DFT results

DFT (PBEsol) run on CuFeMn6 (Pm-3) (remark: doubtful) finished: computed band gap Eg = 0.00 eV
PET-MAD-S 1.6 (machine-learned potential) run on HfN3Nb2 (P-3m1) finished: V/N = 11.1 Å³ per atom
vdW-DF-cx run on ScAlN2 (C2/m), -1.6% biaxial strain in the (010) plane finished: average electron effective mass = 0.33 m_0
DFT (PBEsol) run on GeSnTe2 (R3m), +1% biaxial strain in the (0001) plane finished: V/N = 28.9 Å³ per atom